Simulation summary

| Formula | Symmetry | System | Functional | Mean nearest-neighbor separation [Å] | Film thickness (nucleus to nucleus) [Å] | Minimum nearest-neighbour distance [Å] |
|---|---|---|---|---|---|---|
| MgPbSSe | P-6m2 | (11-20) slab, 5.9 Å film | DFT-r2SCAN | 2.630 | 4.245 | 2.423 |
| ZnSnBi2 | I-42d | (110) slab, 6.9 Å film | DFT-r2SCAN | 2.774 | 5.191 | 2.706 |
| Nb5Mo | P4/mmm | (110) slab, 6.9 Å film | DFT-r2SCAN | 2.768 | 4.593 | 2.710 |
| CdHg2S3 | I-4m2 | (100) slab, 8.3 Å film | DFT-HSE06 | 2.484 | 6.695 | 2.472 |
| CrP2 (chromium diphosphide) | C2/m | (100) slab, 17.6 Å film | DFT-r2SCAN | 2.301 | 16.00 | 2.188 |
| BaNiGe | P4/nmm | (101) slab, 11.3 Å film | DFT-r2SCAN | 2.605 | 10.05 | 2.280 |
| Y3AsS2 | P-3m1 | (11-20) slab, 3.9 Å film | DFT-r2SCAN | 2.631 | 2.511 | 2.594 |
| BaPdSiGe2 | I4mm | (100) surface, 6.8 Å film | DFT-r2SCAN | 2.684 | 4.731 | 2.466 |
| HgBi2 | P-3m1 | (0001) slab, 10.7 Å film | DFT-r2SCAN | 2.988 | 8.068 | 2.926 |
| FePt4Pd | P4/mmm | (110) surface, 5.8 Å film | DFT-PBEsol | 2.642 | 3.979 | 2.558 |
| Ni2In3 | P-3m1 | (11-20) slab, 4.4 Å film | DFT-r2SCAN | 2.609 | 2.762 | 2.591 |
| SrPS4 | P-1 | (010) slab, 12.7 Å film | DFT-HSE06 | 2.185 | 11.59 | 1.979 |